hexagonal perovskite Cl<sub>3</sub>NiRb, (0001) plane strained biaxially by -2.25% | rev-vdW-DF2+U (remark: doubtful) | hole effective mass (harmonic mean over directions) 1.278 mₑ
monoclinic GeN<sub>2</sub>OTi (space group Cm) | PBEsol | hole effective mass (harmonic mean over directions) 1.584 mₑ
triclinic As<sub>3</sub>Ga<sub>6</sub>PSb<sub>2</sub> (space group P1) | PBEsol (remark: doubtful: the gap is so narrow that the bands may be inverted) | hole effective mass (harmonic mean over directions) 0.047 mₑ
tetragonal HfO<sub>8</sub>SiSnTi (space group I-4m2), under an applied pressure of 12 GPa | r²SCAN | hole effective mass (harmonic mean over directions) 1.425 mₑ
monoclinic Br<sub>4</sub>Ti (space group C2/c), (001) plane strained biaxially by +1.2% | r2SCAN+D3(BJ) (remark: doubtful) | hole effective mass (harmonic mean over directions) 1.040 mₑ
rhombohedral CdCl<sub>2</sub> (space group R-3m), +3% (0001) biaxial strain, out-of-plane dimension fixed | PBE+D3 (remark: doubtful) | hole effective mass (harmonic mean over directions) 1.633 mₑ
orthorhombic GeMgSb<sub>2</sub> (space group Pna2<sub>1</sub>), (001) plane strained biaxially by -1% | PBE | hole effective mass (harmonic mean over directions) 0.104 mₑ
CaPbPt3O8 (space group R3m) | LDA (remark: doubtful: the gap is so narrow that the bands may be inverted) | hole effective mass (harmonic mean over directions) 1.369 mₑ
MoSe<sub>4</sub>W, freestanding sheet | PBE | hole effective mass (harmonic mean over directions) 0.540 mₑ
SnSi5C6 (space group P3m1), +0.75% biaxial strain in the (0001) plane | PBE+D3 | hole effective mass (harmonic mean over directions) 0.623 mₑ
cubic KNbO<sub>3</sub> (space group Pm-3m) | PBE (remark: doubtful) | hole effective mass (harmonic mean over directions) 1.522 mₑ
8H-CSi, (10-10) plane strained biaxially by +3% | GFN1-xTB (tight binding) | hole effective mass (harmonic mean over directions) 0.911 mₑ | elastic strain energy 27.38 meV per atom | mean biaxial stress (tension positive) 12.45 GPa [experiment: unstrained CSi (alpha, wurtzite, P63mc): hole mass = 1 m_e (300 K)]
orthorhombic GeSi<sub>11</sub> (space group Pmm2) | PBEsol | hole effective mass (harmonic mean over directions) 0.209 mₑ | VRH shear modulus G 60.44 GPa | VRH-averaged elastic modulus E 148.7 GPa | polycrystalline Poisson's ratio ν (Hill average) 0.230 | hardness (Vickers, empirical estimate) 9.127 GPa
trigonal MoTe<sub>4</sub>W (space group P-3m1) | PBEsol (remark: doubtful) | hole effective mass (harmonic mean over directions) 1.397 mₑ
trigonal IKMgNiO<sub>6</sub> (space group P312), +3.6% (0001) biaxial strain, out-of-plane dimension fixed | r²SCAN (remark: doubtful) | hole effective mass (harmonic mean over directions) 4.097 mₑ
trigonal CdSSeZn (space group P3m1), +3.6% [0001] uniaxial strain, lateral dimensions fixed | LDA (remark: doubtful: the gap is so narrow that the bands may be inverted) | hole effective mass (harmonic mean over directions) 0.151 mₑ